DFT results

Formula & Symmetry & Functional & Remark & E_mix (ref. CsPbBr3 and RbPbBr3, both Pnma) [meV/atom] \\
\hline
CsRbPb2Br6 & Pmn2_1, No. 31 & optB86b-vdW & doubtful: it includes the strain energy of another functional's geometry & -0.011 \\
CsRb3Pb4Br12 & Pm & r²SCAN-L & doubtful: it includes the strain energy of another functional's geometry & 0.218 \\